First-principles data

| compound | space group | system | functional | remark | result |
|---|---|---|---|---|---|
| orthorhombic NiCu3 | Pmm2, No. 25 | at the lattice parameters of AuCu3 | PBEsol | - | DOS within ~0.2 eV of E_F 0.639 states/eV per atom; mean Fermi speed 4.015 10⁵ m/s |
| tetragonal TiNb2C2 | P4/mbm, No. 127 | - | MS-B86bl | - | DOS within ~0.2 eV of E_F 0.270 states/eV per atom |
| ScAuTe2 | R-3m | - | LDA (VWN) | - | DOS within ~0.2 eV of E_F 0.194 states/eV per atom; mean Fermi speed 3.930 10⁵ m/s |
| tetragonal ZnCoSe2 | P-4m2, No. 115 | - | optB88-vdW | not the ground state | DOS within ~0.2 eV of E_F 0.667 states/eV per atom; mean Fermi speed 2.134 10⁵ m/s; spin polarization P close to the Fermi level -21.00 %; maximum local spin moment 2.103 μB |
| cubic Cr3Ru | Pm-3n, No. 223 | at the lattice parameters of Cr3Co | PBEsol | - | DOS within ~0.2 eV of E_F 1.279 states/eV per atom; Voigt–Reuss–Hill shear modulus 143.1 GPa; Hill Young's modulus E_H 385.6 GPa; C11 671.5 GPa; C12 296.2 GPa; C44 119.2 GPa |
| Ge3S5Te | P3m1 | - | rev-vdW-DF2 | - | DOS within ~0.2 eV of E_F 0.249 states/eV per atom |
| hexagonal Mg2CoSn | P63/mmc, No. 194 | (0001) plane strained biaxially by -0.5% | LDA | - | DOS within ~0.2 eV of E_F 0.540 states/eV per atom |
| tetragonal Ca4Rh2Au2CN | I4/mmm, No. 139 | - | OFR2 | - | DOS within ~0.2 eV of E_F 0.271 states/eV per atom |
| orthorhombic AuCuZn2 | Pmmn, No. 59 | (001) plane strained biaxially by -1.6% | LDA | - | DOS within ~0.2 eV of E_F 0.295 states/eV per atom |
| cubic VFe3 | Pm-3m, No. 221 | - | r²SCAN | doubtful | DOS within ~0.2 eV of E_F 0.965 states/eV per atom; mean Fermi speed 2.228 10⁵ m/s; spin polarization P close to the Fermi level -93.04 %; maximum local spin moment 2.377 μB |
| cubic HfGaIr2 | Fm-3m, No. 225 | at the lattice parameters of HfMnIr2 | HSE03 | - | DOS within ~0.2 eV of E_F 0.885 states/eV per atom; mean Fermi speed 3.220 10⁵ m/s; C11 -50.61 GPa; C12 350.4 GPa; C44 70.22 GPa |
| orthorhombic Mg3Y2Co2 | Cmmm, No. 65 | shear strain of +3.6% between the [100] and [010] directions | LDA | - | DOS within ~0.2 eV of E_F 0.808 states/eV per atom |
| orthorhombic V2CrC2 | Cmc21, No. 36 | - | LDA | - | DOS within ~0.2 eV of E_F 0.667 states/eV per atom |
| trigonal BaCuTeO6 | P312, No. 149 | - | revTPSS | - | DOS within ~0.2 eV of E_F 0.519 states/eV per atom |
| cubic TiNb4Mo | F-43m, No. 216 | - | r²SCAN | - | DOS within ~0.2 eV of E_F 1.026 states/eV per atom; Voigt–Reuss–Hill shear modulus 46.65 GPa; Hill Young's modulus E_H 128.3 GPa; C11 240.5 GPa; C12 136.0 GPa; C44 43.24 GPa |
| tetragonal Zr6RuRh | I4/mmm, No. 139 | (001) plane strained biaxially by -3.6% | r2SCAN+rVV10 | - | DOS within ~0.2 eV of E_F 0.920 states/eV per atom; elastic strain energy 31.75 meV atom⁻¹; mean in-plane normal stress in the tension-positive convention -6.636 GPa |
| tetragonal Co5Al | P4/mmm, No. 123 | - | HISS | - | DOS within ~0.2 eV of E_F 0.309 states/eV per atom; spin polarization P close to the Fermi level -34.74 %; maximum local spin moment 2.036 μB |
| tetragonal TiCoCu | I4mm, No. 107 | - | LDA (VWN) | - | DOS within ~0.2 eV of E_F 0.884 states/eV per atom; mean Fermi speed 1.874 10⁵ m/s; spin polarization P close to the Fermi level -10.19 %; maximum local spin moment 0.388 μB |
| orthorhombic TaS2 | Fmm2, No. 42 | - | HSE12 | - | DOS within ~0.2 eV of E_F 0.568 states/eV per atom; mean Fermi speed 3.615 10⁵ m/s |
| tetragonal LiY2Cu2 | P4/mbm, No. 127 | 8 GPa | r²SCAN | doubtful | DOS within ~0.2 eV of E_F 0.701 states/eV per atom |
| tetragonal InTaNi2 | P4/mmm, No. 123 | at the lattice parameters of AlTaNi2 | AM05 | - | DOS within ~0.2 eV of E_F 0.722 states/eV per atom; mean Fermi speed 4.676 10⁵ m/s |
| trigonal Lu3PBi2 | P-3m1, No. 164 | (0001) plane strained biaxially by -2.25% | TASK | - | DOS within ~0.2 eV of E_F 0.174 states/eV per atom |
| tetragonal Sc4Ti2N | I4/mmm, No. 139 | - | TPSS | - | DOS within ~0.2 eV of E_F 1.359 states/eV per atom; spin polarization P close to the Fermi level -1.43 %; maximum local spin moment 1.282 μB |
| monoclinic Ni2GeSi | P21/m, No. 11 | - | r²SCAN | - | DOS within ~0.2 eV of E_F 0.262 states/eV per atom |